DFT results

rev-vdW-DF2//r2SCAN+rVV10 run on bare (100) face of TiN, reaction Mo(cht)(CO)3 → C10H7MoO3* + H* (by C-H scission, on the surface's metal atoms; Mo(cht)(CO)3 = tricarbonyl(cycloheptatriene)molybdenum) at a full inhibitor layer of 3-hexyne (bound by hexyne → C6H9* + ½ H2; 2.8 per nm²), less one molecule per cell,, simulation cell cross-section 1.78 nm² (remark: not checked against measurements; other bonds change too) finished: ΔE, separated reactants → adsorbed products = 0.31 eV
ωB97M-V//r2SCAN+rVV10 run on amorphous HfO2 with 6.7 OH per nm², reaction [C6H6O3P]* + HfCl4 → Cl* + [C6H6O3P]HfCl3* at a full inhibitor layer of phenylphosphonic acid (bound by PhPO3H2 + OH* → PC6H5O3* + H* + H2O; 3.3 per nm²), 1.19 nm² cell (remark: not checked against measurements; in the adsorbed product the ligand only bridges to the surface; one patch of a glass that a learned potential made) finished: ΔE, separated reactants → adsorbed products = -1.48 eV
HSE06-D3(BJ)//r2SCAN+rVV10 run on amorphous SiO2 with 4.1 F per nm², reaction F* + Hf(MeCp)2Me(OMe) → OMe* + Hf(MeCp)2MeF (Hf(MeCp)2Me(OMe) = methoxo(methyl)bis(methylcyclopentadienyl)hafnium), 1.45 nm² cell (remark: not checked against measurements; one patch of a glass that a learned potential made; the slab has a lower form) finished: ΔE, separated reactants → adsorbed products = -0.98 eV, reaction energy to the fully separated products, referenced to the separated reactants = -0.25 eV, reaction energy for desorption of the gaseous product = 0.73 eV